HgO in No. 160
functional: SCAN+rVV10
theoretical energy gap: 0.0 eV
observed: HgO (Pnma): band gap 2.2 eV

CaZrSb in No. 129
functional: PBEsol
basal-plane ρλ: 22.35 10⁻¹⁶ Ω m²
bulk resistivity × MFP, c direction: 444.2 10⁻¹⁶ Ω m²
Poisson's ratio (Hill): 0.264
polycrystalline longitudinal sound velocity: 4.566 km/s
transverse sound velocity v_t of the polycrystalline aggregate: 2.587 km/s
Debye temperature from elastic constants: 289.5 K

Mg₂Sc₂Pt₃ in No. 166
functional: r2SCAN
near-Fermi-level density of states (DOS, window half-width ≈ 0.2 eV): 0.523 states/eV per atom

BaPtInSn2 in Imm2, -0.8% biaxial strain in the (001) plane
functional: r2SCAN
a-axis length: 4.771 Å
lattice parameter b: 4.915 Å
lattice constant c: 11.46 Å
density: 8.461 g cm⁻³
mean nearest-neighbour (NN) spacing: 2.844 Å
minimum first-shell distance around In: 2.715 Å

BeCdSi₂P₄ in No. 82
functional: GLLB-SC
conduction-band effective mass: 0.36 m0

TiNbCN in P4/mmm, on the lattice of ZrNbCN
functional: r2SCAN
lowest zone-center optical phonon frequency (negative if imaginary): 160.2 cm⁻¹

Ir₂Cu₂Rh in No. 12
functional: PBEsol
remark: doubtful: it relaxed to a cell whose proportions differ from the given one's by over 8%; without LO-TO splitting
top zone-centre optical mode: 268 cm⁻¹

Ta₂Zr₂VN₅ in No. 187, at the lattice parameters of Ta₂Nb₂VN₅
functional: HISS
theoretical energy gap: 0.0 eV

Al₇P₃As₂Sb₂ in No. 160
functional: PBEsol
formation energy from the elements: -0.4 eV per atom

FeGa₂Te₄ in No. 111, -1.2% axial strain in the [001] direction
functional: r2SCAN
remark: not the ground state
lowest zone-center optical phonon frequency (negative if imaginary): 56.33 cm⁻¹

ScHfMo₄ in No. 216, under an applied pressure of 5 GPa
functional: PET-OMat-S (machine-learned potential)
lowest zone-center optical phonon frequency (negative if imaginary): 137.7 cm⁻¹

Al₂Ga₂N₃P in No. 8
functional: HSE06
conduction-band effective mass: 0.23 m0